DFT results

vapor-phase conversion of In(C$_2$H$_5$)F$_2$ and Zn(C$_2$H$_5$)$_2$ into In(C$_2$H$_5$)$_2$F and Zn(C$_2$H$_5$)F by exchange of ligands
functional: ωB97X-D3(BJ)
r(In–F) of the reacting bond in the first reactant: 1.95 Å
Mayer bond order of the reacting In-F bond in the first reactant: 0.84
In partial charge in the first reactant (Hirshfeld scheme): 0.78 e
length of the reacting Zn–C bond in the second reactant: 1.96 Å
Mayer bond order of the reacting Zn-C bond in the second reactant: 0.97
Hirshfeld partial charge on the Zn atom of the second reactant: 0.48 e